sodium tin sulfide Na3Sn4S8 (C2/m)
functional: r²SCAN+rVV10
K0: 35 GPa